Computed values

Cs2SrSn2Se4(0 1 0) surface (space group C2/m, no. 12), thickness t = 6.3 Å
functional: r²SCAN
remark: doubtful: the cells may differ in a second way, such as a distortion that only some of them made, so their differences needn't come from the stated change
computed band gap: 2.0 eV

Ta4Rh (space group I4/m), (110) surface, 10.1 Å film
functional: r2SCAN+D3(BJ)-ATM
computed band gap: 0.0 eV

Sc2HfRu3(1 0 1) surface (space group P4/mmm, no. 123), thickness t = 9.1 Å
functional: HSE06
computed band gap: 0.0 eV

RaSb2O6 (space group P-31m, no. 162)
functional: HSE06
computed band gap: 4.7 eV

RaCrS2, (001) slab, ca. 9 Å thick, in the ordered crystal's own setting, outermost S sites occupied by Te
functional: LDA
computed band gap: 0.0 eV

ordered Ta0.125Nb0.875 (space group I4/mmm, no. 139)
functional: WC
computed band gap: 0.0 eV

V4SiSb2(1 0 1) surface (space group I4/mcm, no. 140), thickness t = 4.2 Å
functional: WC
computed band gap: 0.0 eV

RhBiSe(0 0 1) surface (space group P213, no. 198), thickness t = 12.6 Å
functional: r²SCAN
computed band gap: 0.2 eV

Zr3FeAl3Si2(10-10) surface (space group P-62m, no. 189), thickness t = 5.7 Å
functional: PBEsol+DMFT
computed band gap: 0.0 eV

AgIn5Sb(1 0 0) surface (space group I4mm, no. 107), thickness t = 4.9 Å
functional: HSE06
computed band gap: 0.0 eV

Fr2NbBr6(1 1 0) surface (space group Fm-3m, no. 225), thickness t = 3.8 Å
functional: HISS
computed band gap: 0.0 eV

BaMg2PtAu(1 0 0) surface (space group I4mm, no. 107), thickness t = 6.6 Å
functional: HSEsol
computed band gap: 0.0 eV

Ac2O2BrCl (space group P4mm)
functional: LAK
computed band gap: 5.0 eV

ZnGaSnSb3(0 1 0) surface (space group Imm2, no. 44), thickness t = 8.9 Å
functional: PBEsol
remark: doubtful: the gap is so narrow that the bands may be crossed or inverted
computed band gap: 0.1 eV

HfTiNiSi3 (space group Amm2, no. 38)
functional: mBEEF
computed band gap: 0.0 eV

Hf5SnSb2(1 0 1) surface (space group I4/mcm, no. 140), thickness t = 12.5 Å
functional: HSE06
computed band gap: 0.0 eV

ordered Ta0.5Nb0.5W3 (space group Pmmm, no. 47)
functional: HSE06
computed band gap: 0.0 eV

Nb2W3Mo4 (space group P-3m1), (0001) surface, 16.6 Å film
functional: HSE06
computed band gap: 0.0 eV

Sc5Ir4Ga(1 1 0) surface (space group P4/mmm, no. 123), thickness t = 4.5 Å
functional: r²SCAN
computed band gap: 0.0 eV

Zr2V3Ir(10-10) surface (space group P63/mmc, no. 194), thickness t = 4.4 Å
functional: HSE12s
computed band gap: 0.0 eV

MgPd3Cu2, (10-10) slab, around 7 Å thick, {211} surface in the parent cubic setting, substitutional Ni on the outermost Cu sites
functional: HSE06
computed band gap: 0.0 eV

La2VAsO8 (space group I-4m2, no. 119)
functional: M11-L
computed band gap: 4.0 eV

Ti3MoC3N (space group R3m, no. 160)
functional: HSE12s
computed band gap: 0.0 eV

Nb8Pd (space group Fmmm, no. 69)
functional: OFR2
computed band gap: 0.0 eV